When monoclinic perovskite BiScO3 is calculated with AMSET without the carriers' screening of phonons (r2SCAN's bands fitted to HSE06's, with spin-orbit coupling), the fraction of electron scattering due to polar phonons in the pure crystal at room temperature is 99 %, the n-type power factor anisotropy at room temperature (AMSET, best-axis peak over worst-axis value at the same doping) is 1.9, the n-type PF_max at room temperature (AMSET, best axis) is 1.7 μW/(cm K²), the σ (AMSET, ne = 10¹⁹ cm⁻³, T = 300 K) is 36 S/cm and the μn from AMSET at room temperature and 10¹⁹ electrons/cm³ is 23 cm²/Vs.
We ran AMSET without the carriers' screening of phonons (r2SCAN's bands fitted to HSE06's, with spin-orbit coupling) on Ga2SiTe (space group I-42d) and found that its fraction of electron scattering due to polar phonons in the pure crystal at room temperature is 85 %, its n-type power factor anisotropy at room temperature (AMSET, best-axis peak over worst-axis value at the same doping) is 1.2, its n-type PF_max at room temperature (AMSET, best axis) is 61.9 μW/(cm K²), its σ (AMSET, ne = 10¹⁹ cm⁻³, T = 300 K) is 221 S/cm and its μn from AMSET at room temperature and 10¹⁹ electrons/cm³ is 138 cm²/Vs.